Computed values

Formula  Space group  Method  Result
AgPdSe2  R-3m  r²SCAN  electrons per atom (filled shells, Ag 4d) 9.8; band centre from the Fermi level (filled shells, Ag 4d) -4.15 eV; electrons per atom (filled shells, Pd 4d) 8.9; band centre from the Fermi level (filled shells, Pd 4d) -3.37 eV; electrons per atom (filled shells, Se 4p) 4.5; band centre from the Fermi level (filled shells, Se 4p) -3.65 eV
Ca2Pd3Ga2  C2/m  r²SCAN  electrons per atom (filled shells, Pd 4d) 9.4; band centre from the Fermi level (filled shells, Pd 4d) -3.07 eV; electrons per atom (filled shells, Ga 4s) 1.4; band centre from the Fermi level (filled shells, Ga 4s) -6.34 eV; electrons per atom (filled shells, Ga 4p) 2.4; band centre from the Fermi level (filled shells, Ga 4p) -2.62 eV
K2La2PaS6  C2/m  r2SCAN+rVV10  electrons per atom (filled shells, K 3p) 6.0; band centre from the valence band top (filled shells, K 3p) -14.73 eV; electrons per atom (filled shells, La 5d) 1.7; electrons per atom (filled shells, La 4f) 0.2; band centre from the valence band top (filled shells, La 4f) -2.83 eV; electrons per atom (filled shells, Pa 6d) 2.3
Li4Cu3AcF12  Im-3  r2SCAN+U  electrons per atom (filled shells, F 2p) 5.7; band centre from the Fermi level (filled shells, F 2p) -5.74 eV
Y5Br8  C2/m  r2SCAN+rVV10  electrons per atom (filled shells, Y 4d) 1.8; band centre from the Fermi level (filled shells, Y 4d) -3.15 eV; electrons per atom (filled shells, Br 4p) 5.3; band centre from the Fermi level (filled shells, Br 4p) -5.88 eV
C14H18ClCuN4S2  P-1  r2SCAN+rVV10  electrons per atom (filled shells, N 2p) 3.6; band centre from the valence band top (filled shells, N 2p) -6.29 eV; electrons per atom (filled shells, H 1s) 0.6; band centre from the valence band top (filled shells, H 1s) -7.10 eV; electrons per atom (filled shells, Cu 3d) 9.7; band centre from the valence band top (filled shells, Cu 3d) -1.02 eV
CsAgB2Br8  P-3  r2SCAN+rVV10  electrons per atom (filled shells, Cs 5p) 6.0; band centre from the valence band top (filled shells, Cs 5p) -6.87 eV; electrons per atom (filled shells, Ag 4d) 9.9; band centre from the valence band top (filled shells, Ag 4d) -2.03 eV; electrons per atom (filled shells, B 2p) 2.2; electrons per atom (filled shells, Br 4p) 5.2
Ti6C3P  P2_1/m  r²SCAN  electrons per atom (filled shells, Ti 3d) 2.9; band centre from the Fermi level (filled shells, Ti 3d) -2.35 eV; electrons per atom (filled shells, C 2p) 3.4; band centre from the Fermi level (filled shells, C 2p) -3.43 eV; electrons per atom (filled shells, P 3p) 3.8; band centre from the Fermi level (filled shells, P 3p) -4.31 eV
Nb10Ge6C  P-31m  r²SCAN  electrons per atom (filled shells, C 2p) 3.2; band centre from the Fermi level (filled shells, C 2p) -4.48 eV
K4Y3US8  R-3m  r2SCAN+rVV10  electrons per atom (filled shells, S 3p) 4.9; band centre from the valence band top (filled shells, S 3p) -3.85 eV
Cs2KAg3As2  R-3m  r2SCAN+rVV10  electrons per atom (filled shells, As 4s) 1.8; band centre from the valence band top (filled shells, As 4s) -9.66 eV; electrons per atom (filled shells, As 4p) 4.4; band centre from the valence band top (filled shells, As 4p) -1.15 eV
Sn3AsSe2  I4/mmm  r2SCAN+rVV10  electrons per atom (filled shells, Sn 5s) 1.8; band centre from the Fermi level (filled shells, Sn 5s) -6.23 eV; electrons per atom (filled shells, Sn 5p) 1.9; electrons per atom (filled shells, As 4s) 1.7; band centre from the Fermi level (filled shells, As 4s) -10.78 eV; electrons per atom (filled shells, As 4p) 3.6